Computed values

When C16H10ZnN4O2 [P-1] is calculated with DD-RSH-CAM, the calculated direct band gap is 4.730 eV.
We ran DFT-PBEsol on manganese platinum phosphide (MnPtP) [P4/nmm, #129] and found that its average volume per atom is 14 A^3/atom.
We ran hybrid DFT (HSE06) on Ni5Ag2Sn intermetallic [I4/mmm, #139] and found that its calculated band gap E_g is 0.0 eV.
We ran PBEsol+D3 on CaOF [C2/m, #12] and found that its electron effective mass m* is 1.32 m0.